Calculated properties

VIrSn in F-43m by r²SCAN -> bulk modulus B0 180 GPa